First-principles data

| formula | space group | functional | result |
|---|---|---|---|
| Pd3S2 | R32, No. 155 | DFT-r2SCAN | mean net atomic charge of Pd from Bader analysis 0.26 e; mean net atomic charge of S from Bader analysis -0.39 e |
| Ba2ZnSbTe5 | Cmc21 | r²SCAN+rVV10 | mean net atomic charge of Ba from Bader analysis 1.40 e; mean net atomic charge of Zn from Bader analysis 0.52 e; mean net atomic charge of Sb from Bader analysis 0.54 e; mean net atomic charge of Te from Bader analysis -0.77 e |
| Co4TiSc3 | P4/mmm, No. 123 | DFT-r2SCAN | mean net atomic charge of Sc from Bader analysis 1.43 e; mean net atomic charge of Ti from Bader analysis 1.30 e; mean net atomic charge of Co from Bader analysis -1.40 e |
| Ru4Mg17Ce2 | I-42m, No. 121 | DFT-r2SCAN | mean net atomic charge of Ce from Bader analysis 0.79 e; mean net atomic charge of Mg from Bader analysis 1.13 e; mean net atomic charge of Ru from Bader analysis -5.20 e |
| C4H12Cl4S2Zr | Cc, No. 9 | r²SCAN+rVV10 | mean net atomic charge of Zr from Bader analysis 2.37 e; mean net atomic charge of C from Bader analysis -0.14 e; mean net atomic charge of H from Bader analysis 0.08 e; mean net atomic charge of S from Bader analysis -0.08 e; mean net atomic charge of Cl from Bader analysis -0.64 e |
| Na2RbGe2Br7 | Imm2, No. 44 | r²SCAN+rVV10 | mean net atomic charge of Rb from Bader analysis 0.89 e; mean net atomic charge of Na from Bader analysis 0.87 e; mean net atomic charge of Ge from Bader analysis 0.99 e; mean net atomic charge of Br from Bader analysis -0.66 e |
| ZrRu3B | Pm-3m | DFT-r2SCAN | mean net atomic charge of Zr from Bader analysis 1.76 e; mean net atomic charge of Ru from Bader analysis -0.49 e; mean net atomic charge of B from Bader analysis -0.28 e |
| Rh2YLa | Amm2, No. 38 | DFT-r2SCAN | mean net atomic charge of La from Bader analysis 1.27 e; mean net atomic charge of Y from Bader analysis 1.60 e; mean net atomic charge of Rh from Bader analysis -1.44 e |
| Ga2La | I41/amd, No. 141 | DFT-r2SCAN | mean net atomic charge of La from Bader analysis 1.46 e; mean net atomic charge of Ga from Bader analysis -0.73 e |
| Ga3Cu4PdSr2 | P-4m2, No. 115 | DFT-r2SCAN | mean net atomic charge of Sr from Bader analysis 1.38 e; mean net atomic charge of Pd from Bader analysis -0.67 e; mean net atomic charge of Cu from Bader analysis -0.39 e; mean net atomic charge of Ga from Bader analysis -0.17 e |
| GaSr2SbO6 | I4/m, No. 87 | DFT-r2SCAN | mean net atomic charge of Sr from Bader analysis 1.63 e; mean net atomic charge of Ga from Bader analysis 2.06 e; mean net atomic charge of Sb from Bader analysis 3.08 e; mean net atomic charge of O from Bader analysis -1.40 e |
| NiCuSeS | R3m, No. 160 | DFT-r2SCAN | mean net atomic charge of Cu from Bader analysis 0.60 e; mean net atomic charge of Ni from Bader analysis 0.55 e; mean net atomic charge of Se from Bader analysis -0.45 e; mean net atomic charge of S from Bader analysis -0.70 e |
| BaSbF | P21/m, No. 11 | r²SCAN+rVV10 | mean net atomic charge of Ba from Bader analysis 1.52 e; mean net atomic charge of Sb from Bader analysis -0.66 e; mean net atomic charge of F from Bader analysis -0.87 e |
| FeCoP4O12 | C2/c, No. 15 | r²SCAN+U | mean net atomic charge of Co from Bader analysis 1.52 e; mean net atomic charge of Fe from Bader analysis 1.60 e; mean net atomic charge of P from Bader analysis 3.89 e; mean net atomic charge of O from Bader analysis -1.56 e |
| Co2VO7P | Cm, No. 8 | r²SCAN+U | mean net atomic charge of Co from Bader analysis 1.49 e; mean net atomic charge of V from Bader analysis 2.35 e; mean net atomic charge of P from Bader analysis 3.89 e; mean net atomic charge of O from Bader analysis -1.32 e |
| indium formate | P63, No. 173 | r²SCAN+rVV10 | mean net atomic charge of In from Bader analysis 2.06 e; mean net atomic charge of H from Bader analysis 0.14 e; mean net atomic charge of C from Bader analysis 1.69 e; mean net atomic charge of O from Bader analysis -1.26 e |
| RhCaSr2O6 | P21/c, No. 14 | DFT-r2SCAN | mean net atomic charge of Sr from Bader analysis 1.63 e; mean net atomic charge of Ca from Bader analysis 1.56 e; mean net atomic charge of Rh from Bader analysis 2.02 e; mean net atomic charge of O from Bader analysis -1.14 e |
| C10H9ClN2O4 | Pc, No. 7 | r²SCAN+rVV10 | mean net atomic charge of C from Bader analysis 0.21 e; mean net atomic charge of H from Bader analysis 0.16 e; mean net atomic charge of O from Bader analysis -1.06 e; mean net atomic charge of N from Bader analysis -1.32 e; mean net atomic charge of Cl from Bader analysis 3.30 e |
| PdRh2Nb3 | P4/mmm, No. 123 | DFT-r2SCAN | mean net atomic charge of Nb from Bader analysis 0.99 e; mean net atomic charge of Rh from Bader analysis -1.02 e; mean net atomic charge of Pd from Bader analysis -0.91 e |
| Ca2Ni3PtP4 | P-4m2 | DFT-r2SCAN | mean net atomic charge of Ca from Bader analysis 1.40 e; mean net atomic charge of Ni from Bader analysis 0.00 e; mean net atomic charge of Pt from Bader analysis -0.64 e; mean net atomic charge of P from Bader analysis -0.54 e |
| TiRhZn6 | P-6m2 | DFT-r2SCAN | mean net atomic charge of Ti from Bader analysis 1.16 e; mean net atomic charge of Rh from Bader analysis -0.58 e; mean net atomic charge of Zn from Bader analysis -0.10 e |
| NiCuS2 | P-4m2, No. 115 | DFT-r2SCAN | mean net atomic charge of Cu from Bader analysis 0.63 e; mean net atomic charge of Ni from Bader analysis 0.70 e; mean net atomic charge of S from Bader analysis -0.67 e |
| Cu6Au5In | Cmmm | DFT-r2SCAN | mean net atomic charge of Cu from Bader analysis 0.27 e; mean net atomic charge of Au from Bader analysis -0.45 e; mean net atomic charge of In from Bader analysis 0.61 e |
| SnIn2Ag5 | I4/mmm, No. 139 | DFT-r2SCAN | mean net atomic charge of Ag from Bader analysis -0.16 e; mean net atomic charge of In from Bader analysis 0.31 e; mean net atomic charge of Sn from Bader analysis 0.20 e |
| Zn2Au2Y3Si4 | Immm, No. 71 | DFT-r2SCAN | mean net atomic charge of Y from Bader analysis 1.69 e; mean net atomic charge of Au from Bader analysis -0.91 e; mean net atomic charge of Zn from Bader analysis -0.63 e; mean net atomic charge of Si from Bader analysis -0.50 e |
| SnPb2CaSe4 | P2/m, No. 10 | r²SCAN+rVV10 | mean net atomic charge of Ca from Bader analysis 1.49 e; mean net atomic charge of Pb from Bader analysis 0.95 e; mean net atomic charge of Sn from Bader analysis 0.95 e; mean net atomic charge of Se from Bader analysis -1.08 e |
| Cr2MoO8 | Cm | r²SCAN+U+rVV10 | mean net atomic charge of Cr from Bader analysis 2.17 e; mean net atomic charge of Mo from Bader analysis 2.90 e; mean net atomic charge of O from Bader analysis -0.90 e |
| ZrLaSb | I4/mmm, No. 139 | r²SCAN+rVV10 | mean net atomic charge of La from Bader analysis 1.17 e; mean net atomic charge of Zr from Bader analysis 0.63 e; mean net atomic charge of Sb from Bader analysis -1.80 e |
| Mn3WB4 | Pm, No. 6 | DFT-r2SCAN | mean net atomic charge of W from Bader analysis 0.85 e; mean net atomic charge of Mn from Bader analysis 0.72 e; mean net atomic charge of B from Bader analysis -0.75 e |
| Cr4Rh3Pt | Pmma | DFT-r2SCAN | mean net atomic charge of Cr from Bader analysis 0.85 e; mean net atomic charge of Rh from Bader analysis -0.75 e; mean net atomic charge of Pt from Bader analysis -1.13 e |
| Ti3Rh2Pd2 | C2/m | DFT-r2SCAN | mean net atomic charge of Ti from Bader analysis 1.46 e; mean net atomic charge of Rh from Bader analysis -1.19 e; mean net atomic charge of Pd from Bader analysis -0.99 e |
| Sc4CS | C2/m | DFT-r2SCAN | mean net atomic charge of Sc from Bader analysis 1.12 e; mean net atomic charge of C from Bader analysis -2.43 e; mean net atomic charge of S from Bader analysis -1.77 e |